DFT results

- Zn3Si2GeN6 (P31m), uniaxial strain ε = +0.8% along [11-20]: PET-OMat-S (machine-learned potential) energy relative to the unstrained cell 0.501 meV/atom, uniaxial stress, positive in tension 1.847 GPa
- HfSi5C5Sn (P3m1): PET-OMat-S (machine-learned potential) lowest optical phonon at the zone centre (negative if imaginary) 62.97 cm⁻¹
- BP (P63/mmc): DFT-PBE (remark: doubtful: it includes the strain energy of another functional's geometry) energy relative to the wurtzite structure 1183 meV/atom
- CsNiGaF6 (Imma): PBE+U largest spin moment on one atom 1.840 μB
- HfTi3Si4 (Pm): DFT-PBE volume 15.5 Å³/atom
- YScO3 (Pm-3m): WC (remark: doubtful: it includes the strain energy of another functional's geometry) energy relative to the R-3c structure 380.0 meV/atom
- HfZr (P-6m2), (0001)-plane biaxial strain: +1%: SevenNet-l3i5 (machine-learned potential) volume 23.2 Å³/atom
- AuCuPb4Sn4 (C2), (001)-plane biaxial strain: -1%: DFT-PBE volume 27.1 Å³/atom
- Zn2SSe (P-4m2): revPBE+D3(BJ) energy relative to the Cm structure 2.91 meV/atom
- SmMn2AlAs (I4mm): SevenNet-0 (machine-learned potential) shear modulus (Hill average) 25.13 GPa, Young's modulus (Hill average) 68.11 GPa, elastic constant C11 92.87 GPa, elastic constant C12 83.51 GPa, elastic constant C13 57.51 GPa, elastic constant C33 123.0 GPa
- 1T-platinum(IV) sulfide (P-3m1), lattice parameters set to PtSe2 values: DFT (LDA) theoretical smallest direct gap 0.471 eV
- LiLuO2 (I41/amd): MS2 formation energy -2.95 eV/atom